First-principles data

CdMnSSe in Pmm2 by PBE0 → largest spin moment on one atom 4.503 μB
Li2BaCrO4 in No. 121, udud magnetic order by DFT-LDA → largest spin moment on one atom 1.663 μB, energy relative to the parallel start -0.992 meV per Cr atom